compound & symmetry & case & functional & remark & net spin moment [μ_B/atom] \\
\hline
Ti2Cu4Ni2B & I4/mmm & on the lattice of Ti2Rh4Ni2B & HSE06 & - & 0.5 \\
UNi2P2 & I4/mmm, tetragonal & +0.75% strain applied along the [110] axis & PBEsol+SOC & - & 0.3 \\
C16H28CuN2O2 & C2/c, monoclinic & - & vdW-DF-cx & - & 0.0 \\
Ag2CuF4 & Cmce, orthorhombic & - & HSE06 & - & 0.1 \\
Fe3Mn2Pt4Ni3 & P2/m, monoclinic & - & r2SCAN & doubtful & 1.1 \\
Fe13Ge3 & Pm-3m, cubic & -0.75% strain applied along the [110] axis & HSE06 & - & 2.3 \\
VCdI4 & C2/m, monoclinic & - & revTPSS & - & 0.5 \\
MgMoF6 & P-31c & +0.8% biaxial strain in the (0001) plane & HSE06 & - & 0.2 \\